## [WO2Cl(OH)3]2− in water, six-coordinate, distorted octahedral, singlet spin state
B3LYP-D4/C-PCM with no outer waters results
W–Cl bond length: 2.899 Å
shortest bond length from W to oxo: 1.744 Å
longest bond length from W to oxo: 1.767 Å
minimum tungsten–oxygen bond length to an OH ligand: 1.982 Å
longest W–O(hydroxide) bond length: 2.044 Å